{"compound": "TiTaO₄", "space_group": "#13", "method": "hybrid DFT (HSE06)", "net magnetization [μB/atom]": 0.17}